First-principles data

triclinic calcium titanium nitride (Ca$_4$TiN$_4$) (#2), La substitutional on Ca (LaCa), atomic position 2i: 0.26, 0.77, 0.52 by r²SCAN with HSE06 band edges => number of singly occupied orbitals in the +1 charge state 0.00, number of singly occupied orbitals in the 0 charge state 1
Sr2V2O7 (C2/m), La on Sr's site, in the growth that favours it most by r²SCAN with HSE06 band edges => E$_{form}$ (E$_F$ at midgap) 0.14 eV
In2(CN2)3 (R-3c), interstitial N by r²SCAN with HSE06 band edges (remark: further charges may be stable) => emission linewidth at 300 K for hole capture by the -1 charge state 0.72 eV
cubic barium ytterbium rhenium oxide (Ba$_2$YbReO$_6$) (#225), (111) face, half a layer of Yb termination above BaO$_3$ by DFT (r2SCAN) => work function Φ 2.27 eV
Sr3V2H2O5 (Immm), (001) surface, ending in O over Sr, from the bulk band edges by hybrid DFT (HSE06) => ionization energy 3.14 eV
monoclinic Y$_2$Si$_4$CN$_6$ (#14), (010) face, Si termination above 2 N, from the bulk band edges by DFT (r2SCAN) => ionization energy 4.21 eV
orthorhombic calcium bismuth vanadium oxide (CaBiVO$_5$) (#61), (011) face, O termination above O, CaV, O, O and BiO$_2$, from the bulk band edges by DFT (r2SCAN) => electron affinity (EA) 3.16 eV
tetragonal Y-Au-In compound Y$_2$Au$_2$In (#127), (100) face, half a layer of In termination above Au by DFT (r2SCAN) => displacement of surface indium atoms away from the middle of the slab -0.27 Å
monoclinic AgSnO(AsO₄) (C2/c), dysprosium incorporated on the silver sublattice by r²SCAN with HSE06 band edges (remark: further charges may be stable; 4f levels left out) => (+1/+2) CTL above the VBM 2.13 eV, (+1/+2) CTL below the CBM 0.17 eV, (0/+1) CTL above the VBM 2.25 eV, (0/+1) CTL below the CBM 0.04 eV
monoclinic ZrO$_2$ (#14), Ca–Ca complex (CaZr–CaZr) by DFT (r2SCAN) (remark: the host may rearrange around Ca_Zr–Ca_Zr(-2)) => metastable (-3/-2) CTL above the VBM 1.56 eV
tetragonal GaAlTeO$_6$ (#102), (101) face, O termination above Al, from the bulk band edges by hybrid DFT (HSE06) => ionization energy 8.40 eV
hexagonal Y$_2$O$_2$S, Mg substitutional on Y (MgY), in the growth regime where the defect forms most readily by r²SCAN with HSE06 band edges (remark: further charges may be stable) => E$_{form}$ (E$_F$ at midgap) 0.71 eV